Computed values

Crystal, Case, Theory, Remark, Result
bare (110) face of tungsten, "reaction MoCl5 → MoCl4* + Cl* at a full inhibitor layer of phenol (bound by phenol → C6H5O* + ½ H2; 2.7 per nm²), 1.48 nm² supercell, gas pressure 10 Pa", transition-state theory on optB88-vdW//r2SCAN+rVV10, "not checked against measurements; a higher saddle may lie on the way; the inhibitors move aside, over an unknown barrier; with estimated vibrations", "common logarithm of the forward reaction rate coefficient (per second, from the adsorbed state) at 400 °C 1.2"
amorphous SiO₂ surface with an OH density of 4.1 nm⁻², "reaction O-H* + Mo(MeCp)(CO)2(NO) → O-Mo(CO)2(NO)* + MeCpH (Mo(MeCp)(CO)2(NO) = dicarbonyl(methylcyclopentadienyl)(nitrosyl)molybdenum) at a full inhibitor layer of acetic acid (bound by AcOH + OH* → C2H3O2* + H2O; 3.4 per nm²), 1.45 nm² supercell, gas pressure 10 Pa", transition-state theory on rev-vdW-DF2//r2SCAN+rVV10, not checked against measurements; one patch of a glass that a learned potential made; the slab has a lower form; with estimated vibrations, "common logarithm of the forward reaction rate coefficient (per second, from the adsorbed state) at 250 °C -11.4"
F-terminated TiN(111) (a full F monolayer on the sites of the next N layer), "reaction F* + MoOCl4 → Cl* + MoOFCl3, 0.93 nm² supercell, gas pressure 10 Pa", transition-state theory on optB88-vdW//r2SCAN+rVV10, r2SCAN+rVV10 missed its lab check on sticking probabilities; a lower path may exist; a structure isn't fully relaxed; includes a rearrangement of the surface; its electronic state is in doubt; other bonds change too; the path was followed in a higher electronic state; the saddle may be that of another motion; with estimated vibrations, "common logarithm of the forward reaction rate coefficient (per second, from the adsorbed state) at 250 °C 9.0"
bare Rh(111), "reaction [C4H9S]* + MoO2Cl2 → Cl* + [C4H9S]MoO2Cl at a full inhibitor layer of butanethiol (bound by BuSH → C4H9S* + ½ H2; 7.0 per nm²), 0.99 nm² cell, gas at 10 Pa", transition-state theory on rev-vdW-DF2//r2SCAN+rVV10, "not checked against measurements; a lower path may exist; an inhibitor lifts off the surface, over an unknown barrier; from a constrained structure, not a true saddle; includes a rearrangement of the surface; its electronic state is in doubt; r2SCAN+rVV10's magnetism here may be an artefact; with estimated vibrations", "common logarithm of the forward reaction rate coefficient (per second, from the adsorbed state) at 400 °C -25.7"
"a-HfO₂ surface terminated by OH (6.7 nm⁻²), with Ru(PhEt)(Et-chd) anchored through Ru to the O of a surface O-H group whose H has moved to the Et-chd ligand", "reaction Ru(PhEt)(Et-chd·H)* + H2 → RuH(PhEt)(Et-chd·H)* + H* (with that H on an atom that held the fragment), 1.19 nm² supercell, gas pressure 10 Pa", transition-state theory on optB88-vdW//r2SCAN+rVV10, not checked against measurements; a lower path may exist; one patch of a glass that a learned potential made; the precursor's own reaction is doubtful; with estimated vibrations, "common logarithm of the forward reaction rate coefficient (per second, from the adsorbed state) at 250 °C 0.0"
OH-terminated a-MoO₃ (4.1 OH/nm²) as a model for molybdenum native oxide, "reaction O-[C3H9Si]* + MoCl5 → O-MoCl4* + [C3H9Si]Cl at a full inhibitor layer of (dimethylamino)trimethylsilane (bound by SiMe3(NMe2) + H* → SiC3H9* + C2H7N; 2.7 per nm²), less one molecule per cell,, 1.46 nm² supercell, gas pressure 10 Pa", transition-state theory on rev-vdW-DF2//r2SCAN+rVV10, "not checked against measurements; may be too low, as electrons probably enter the slab's coarsely sampled conduction band; one patch of a glass that a learned potential made; with estimated vibrations", "common logarithm of the forward reaction rate coefficient (per second, from the adsorbed state) at 400 °C -7.7"
2×1 reconstruction of Si(100) with one OH and one H coadsorbed on each dimer and OH at the same end of every dimer in a row, "reaction Si-H* + Ru(tmm)(CO)3 → Si-Ru(CO)3(tmm·H)* (Ru(tmm)(CO)3 = tricarbonyl(trimethylenemethane)ruthenium), 1.18 nm² supercell, gas pressure 10 Pa", transition-state theory on HSE06-D3(BJ)//r2SCAN+rVV10, "r2SCAN+rVV10 missed its lab check on sticking probabilities; from a constrained structure, not a true saddle; with estimated vibrations", "common logarithm of the forward reaction rate coefficient (per second, from the adsorbed state) at 250 °C -3.1"
bare Ru(0001), "reaction [C8H18O3P]H* + HfCp(NMe2)3 → [C8H18O3P]Hf(C5H5)(NMe2)2* + HNMe2 (HfCp(NMe2)3 = (cyclopentadienyl)tris(dimethylamido)hafnium) at a full inhibitor layer of octylphosphonic acid (bound by OctPO3H2 → PC8H18O3* + ½ H2; 5.7 per nm²), 1.57 nm² cell, gas at 10 Pa", transition-state theory on optB88-vdW//r2SCAN+rVV10, "not checked against measurements; a lower path may exist; a structure isn't fully relaxed; an inhibitor lifts off the surface, over an unknown barrier; from a constrained structure, not a true saddle; with estimated vibrations", "common logarithm of the forward reaction rate coefficient (per second, from the adsorbed state) at 250 °C -102.5"
amorphous Al₂O₃ surface with an OH density of 7.2 nm⁻², "reaction [C6H5FN]* + MoCl5 → Cl* + [C6H5FN]MoCl4 at a full inhibitor layer of FC6H4NH2 (bound by FC6H4NH2 + OH* → C6H5NF* + H2O; 3.6 per nm²), less one molecule per cell,, 1.11 nm² supercell, gas pressure 10 Pa", transition-state theory on rev-vdW-DF2//r2SCAN+rVV10, "not checked against measurements; from a constrained structure, not a true saddle; one patch of a glass that a learned potential made; the products lie above the transition state; the slab has a lower form; with estimated vibrations", "common logarithm of the forward reaction rate coefficient (per second, from the adsorbed state) at 400 °C 6.0"
"AlN(0001), with NH2 on three in four of the top Al atoms and NH3 on the rest, carrying the product of Mo(cht)(CO)3 → Mo(cht)(CO)2* + CO", "reaction Mo(cht)(CO)2* + H2 → MoH(CO)2(cht·H)* (and then MoC9H10O2 leaves to the gas), 1.00 nm² supercell, gas pressure 10 Pa", transition-state theory on optB88-vdW//r2SCAN+rVV10, not checked against measurements; the polar slab has an unscreened field, "common logarithm of the forward reaction rate coefficient (per second, from the adsorbed state) at 250 °C -3.3"
a-Si₃N₄ with 4.3 NH₂/nm² and 4.3 NH/nm², "reaction N-H* + HfCp(NMe2)3 → N-Hf(NMe2)3* + CpH (HfCp(NMe2)3 = (cyclopentadienyl)tris(dimethylamido)hafnium), 1.16 nm² supercell, gas pressure 10 Pa", transition-state theory on ωB97M-V//r2SCAN+rVV10, "r2SCAN+rVV10 missed its lab check on sticking probabilities; a lower, reacted state exists; crowded by its periodic images; its edge-sharing tetrahedra may be unusually reactive; one patch of a glass that a learned potential made; the slab has a lower form; with estimated vibrations", "common logarithm of the forward reaction rate coefficient (per second, from the adsorbed state) at 250 °C -3.6"
bare (111) face of copper, "reaction Ru(dmpd)2 → Ru(dmpd)* + dmpd* (Ru(dmpd)2 = bis(2,4-dimethylpentadienyl)ruthenium) at a full inhibitor layer of butanethiol (bound by BuSH → C4H9S* + ½ H2; 6.1 per nm²), 1.48 nm² supercell, gas pressure 10 Pa", transition-state theory on rev-vdW-DF2//r2SCAN+rVV10, "not checked against measurements; a surface atom is drawn up, over an unknown barrier; from a constrained structure, not a true saddle; with estimated vibrations", "common logarithm of the forward reaction rate coefficient (per second, from the adsorbed state) at 250 °C -25.1"
0.50 ML O/Mo(110) in the (2×1) phase (3-fold hollow sites), "reaction Hf(NMe2)4 → C8H23HfN4* + H* (by C-H scission, on the surface's metal atoms; Hf(NMe2)4 = tetrakis(dimethylamido)hafnium) at a full inhibitor layer of butanethiol (bound by BuSH → C4H9S* + ½ H2; 5.0 per nm²), 1.82 nm² supercell, gas pressure 10 Pa", transition-state theory on optB88-vdW//r2SCAN+rVV10, not checked against measurements; a higher saddle may lie on the way; an unconfirmed saddle; its electronic state is in doubt; with estimated vibrations, "common logarithm of the forward reaction rate coefficient (per second, from the adsorbed state) at 250 °C -27.9"
OH-terminated hexagonal La₂O₃(0001) at a coverage of 10.0 OH nm⁻², "reaction O-H* + Ru(dmbd)(CO)3 → O-Ru(CO)3(dmbd·H)* (Ru(dmbd)(CO)3 = tricarbonyl(2,3-dimethylbutadiene)ruthenium), 1.20 nm² supercell, gas pressure 10 Pa", transition-state theory on optB88-vdW//r2SCAN+rVV10, "r2SCAN+rVV10 missed its lab check on sticking probabilities; a lower path may exist; other bonds change too; the slab has a lower form; the surface has many forms, and lower ones may exist; with estimated vibrations", "common logarithm of the forward reaction rate coefficient (per second, from the adsorbed state) at 250 °C -4.0"
H-covered Si₀.₅Ge₀.₅(100)-(2×1) in which both atoms of every dimer carry one H each, "reaction Si-H* + MoCl5 → Si-Cl* + MoHCl4, 1.22 nm² supercell, gas pressure 10 Pa", transition-state theory on rev-vdW-DF2//r2SCAN+rVV10, this method missed its lab check on sticking probabilities; one random arrangement of the alloy; the saddle may be that of another motion; with estimated vibrations, "common logarithm of the forward reaction rate coefficient (per second, from the adsorbed state) at 250 °C 6.6"
bare (0001) face of cobalt, "reaction HfCl4 → HfCl3* + Cl* at a full inhibitor layer of ethanol (bound by EtOH → C2H5O* + ½ H2; 5.4 per nm²), less one molecule per cell,, 1.47 nm² supercell, gas pressure 10 Pa", transition-state theory on rev-vdW-DF2//r2SCAN+rVV10, "not checked against measurements; from a constrained structure, not a true saddle; the inhibitors move aside, over an unknown barrier; the reference layer relaxed to a lower form; the top may be a constrained point on the way into the layer; with estimated vibrations", "common logarithm of the forward reaction rate coefficient (per second, from the adsorbed state) at 250 °C 7.8"
"W native oxide, modeled as a-WO₃ with 4.1 OH/nm²", "reaction C6H11* + H2O → C6H12O + H* at a full inhibitor layer of 3-hexyne (bound by hexyne + H* → C6H11*; 2.7 per nm²), 1.46 nm² supercell, gas pressure 10 Pa", transition-state theory on optB88-vdW//r2SCAN+rVV10, "r2SCAN+rVV10 missed its lab check on layers' densities and losses; an approximate top, which may be no true saddle; one patch of a glass that a learned potential made; with estimated vibrations", "common logarithm of the forward reaction rate coefficient (per second, from the adsorbed state) at 250 °C -7.2"
"native cobalt oxide, modelled as wurtzite CoO(0001) with 5.7 bridging OH/nm²", "reaction O-H* + Ru(tmm)(CO)3 → O-Ru(CO)3(tmm·H)* (Ru(tmm)(CO)3 = tricarbonyl(trimethylenemethane)ruthenium) at a full inhibitor layer of aniline (bound by aniline + OH* → C6H6N* + H2O; 3.6 per nm²), less one molecule per cell,, 1.40 nm² supercell, gas pressure 10 Pa", transition-state theory on optB88-vdW//r2SCAN+rVV10, not checked against measurements; a higher saddle may lie on the way; an unconfirmed saddle; this method nearly closes the oxide's gap; with estimated vibrations, "common logarithm of the forward reaction rate coefficient (per second, from the adsorbed state) at 250 °C 4.8"